Simulation summary

crystal; space group; system; functional; remark; result
hydroxylated wurtzite ZnO(0001) (5.6 bridging OH/nm²); -; "surface Zn atom (bonded to 4 O, and to O of the adsorbate; 1.1 Å below the adsorbate-free surface's top heavy atom; one of 2 alike) beside the adsorbed product of the step OH* + MeOH → OMe* + H2O, coverage = 0.92/nm2"; HSE06 ΔSCF on r2SCAN+rVV10 geometries; "the slab has an unscreened polarization field; the slab's own field lowers the top's lines by roughly 0.2 eV against the substrate's; the product may have lower forms"; core-level Zn 2p3/2 binding-energy shift (relative to the substrate's own line) 0.51 eV
amorphous In-Ga-Zn oxide (In:Ga:Zn = 2:1:3); -; O atom (bonded to 2 In and 2 Zn at 2.04 to 2.20 Å), defect-free, quenched sample 5; r2SCAN with semicore states; "such values missed their lab check; a learned potential made the glass"; quadrupole coupling C_Q of ¹⁷O -2.84 MHz
breakdown of CH2C(O)CHCCCH already adsorbed on rhodium (100) into CH2C(O)CHCC* and CH*; -; -; rev-vdW-DF2; -; "C-C distance in the transition state (breaking bond) 1.85 Å; magnitude of the transition state's imaginary frequency (rigid slab) 406 cm-1; net Bader charge on the adsorbate in the transition state -1.08 e; zero-point correction to the forward barrier -0.05 eV"
F-covered amorphous HfO2 (6.7 F atoms/nm²); -; ligand transfer F* + SiHCl(CH3)2 → Cl* + SiHF(CH3)2, which hands Cl to a top Hf atom (originally bonded to 5 F and 1 O), cell area 1.19 nm²; RPBE//r2SCAN+rVV10; "not checked against measurements; one patch of a glass that a learned potential made; the surface is metastable, as it has a lower form"; "energy of the most strongly bound state found (relative to the separated reactants) -0.34 eV; reaction energy (from the most strongly bound state found to the separated products) 0.31 eV"
surplus Ni atom in BPSG with three B and two P atoms per 14 Si atoms; -; averaged over cells with only the lowest-energy site of each counted; DD-PBE0 on r2SCAN geometries; "not checked against measurements; the glass is a bond-switching model"; "transition level above valence band (+2/+1) 4.46 eV; transition level above valence band (+1/-1) 6.99 eV"
interstitial hydrogen in amorphous indium gallium zinc oxide (In:Ga:Zn = 1:4:1); -; realization no. 3 of the 174-atom cell, electron chemical potential at the CBM, atomic reference ½H2; HISS; "a learned potential made the glass; not checked against measurements"; formation energy at the most stable site (charge +1) -0.08 eV
amorphous In-Zn mixed oxide with a molar In-to-Zn ratio of 2:1; -; O atom (neighbours Zn at 1.94 Å (which has 4 O), Zn at 1.95 Å (4 O), In at 2.08 Å (5 O)), defect-free, melt-quenched sample 7, broadened by 1 eV, energy scale aligned to the experimental peak of ZnO; r2SCAN with a full core hole; "not checked against measurements; a learned potential made the glass"; "peak cross-section of the O K-edge absorption (1st of 3 peaks) 1.12 Mb; peak cross-section of the O K-edge absorption (2nd of 3 peaks) 0.63 Mb; peak cross-section of the O K-edge absorption (3rd of 3 peaks) 0.48 Mb"
zinc-blende boron nitride; -; C_B-Mg_B pair, charge -1, spin 1/2, about C1 symmetry, nucleus: N with 1 C at 1.40 Å, 2 B at 1.50 to 1.54 Å and 1 Mg at 1.84 Å, 1.4 Å from the atom with the most spin; r2SCAN on HSE06 geometries; this charge is never the stable one; "quadrupole coupling eQVzz/h of ¹⁴N -4.48 MHz; net spin on the atom (in its Voronoi cell) 0.010 electrons"
w-aluminum nitride; -; N_i-N_i pair, charge +1, spin 1/2, about C1 symmetry, nucleus: Al with 5 N at 1.78 to 2.28 Å, 2.28 Å from the atom with the most spin; HSE06; the isotropic part lacks core polarization; "isotropic ²⁷Al hyperfine coupling a 20.1 MHz; axial ²⁷Al hyperfine coupling b (A∥ = a + 2b) 1.95 MHz"
amorphous In-Ga mixed oxide with a molar In-to-Ga ratio of 3:1; -; "O atom (bonded to 2 In and 2 Ga; 3.97 Å from the defect) at an O vacancy (charge +2; the missing O was bonded to 3 In and 1 Ga; nearest metals In at 1.9 Å, In at 2.2 Å, Ga at 2.4 Å, In at 2.6 Å and In at 3.3 Å)"; r2SCAN; "such values missed their lab check; a learned potential made the glass"; "quadrupole coupling C_Q of ¹⁷O 2.83 MHz; field-gradient asymmetry η 0.52"
amorphous Ga-Zn mixed oxide with a molar Ga-to-Zn ratio of 1:5; -; "Zn atom (bonded to 3 O; to 4 O without the defect; 2.98 Å from the defect) at interstitial H (charge -1; as a hydroxyl; nearest metals Zn at 2.4 Å, Zn at 2.4 Å, Zn at 2.5 Å, Ga at 2.6 Å and Zn at 2.8 Å)"; r2SCAN; "such values missed their lab check; a learned potential made the glass; metals trap two of the electrons, and in HSE06 such forms are almost never as stable as charge +1"; "quadrupole coupling C_Q of ⁶⁷Zn -20.3 MHz; field-gradient asymmetry η 0.79"
O vacancy with added N near the interface of orthorhombic Hf0.5Zr0.5O2(100) on amorphous Al2O3; -; at a depth of 0.7 Å in amorphous Al2O3 from interface 1; HISS; "one site in one model; the passivant doesn't stay bonded at the defect; the same calculation in HSE06 missed its lab check"; "transition level above valence band of orthorhombic Hf0.5Zr0.5O2 (+5/+4) 1.85 eV; transition level above valence band of orthorhombic Hf0.5Zr0.5O2 (+5/+3) 1.97 eV"
diamond cubic Si; Fd-3m; Se on Si's site next to Sn on Si's site, charge +1, spin 1/2, about C3v symmetry, nucleus: Si with 4 Si at 2.35 to 2.36 Å, 3.87 Å from the atom with the most spin, mean of 3 alike; DD-PBE0 on HSE06 geometries; probably depends on the cell's size; net spin on the atom (in its Voronoi cell) 0.007 electrons
amorphous InGaZnO4 slab bearing 6.9 OH per square nanometer of surface; -; "band of the Si-H stretch of SiH2 bonded to N and O (the lower in wavenumber of 2 such; one mode per cell) at the reacting site before the step O-SiH2(NEt2)* + H2O → O-SiH2(OH)* + HNEt2 (earlier: SiH2(NEt2)2 binds at O-H and loses NEt2 as HNEt2), simulation cell of 1.2 nm²"; PBEsol; "not checked against measurements; one small patch, and a learned potential made the glass; rough, from few k-points"; infrared intensity (per cell, summed over both in-plane directions) 19 km/mol
gaseous RhH(hfac)(NH2)(CO)2; -; hfac: hexafluoroacetylacetonate; ωB97X-D3(BJ); -; dipole moment 3.99 D
Pt at the coincidence interface of Cu(111) with N-terminated WC-type TaN(0001); -; one solute atom per 0.66 nm², matched at 4:3 surface cells, rotated by 30°, TaN strained by -0.6% and -0.6%; r2SCAN; "this method missed its lab check; an idealized interface, with no sites tried inside the TaN; the fracture surfaces are metastable; the host has moments that may be an artifact"; "Rice-Wang change in the work of separation per solute atom (negative if embrittling) (solute on the Cu fracture surface) -0.15 eV; change in the work of separation per area (solute on the Cu fracture surface) -0.04 J/m²"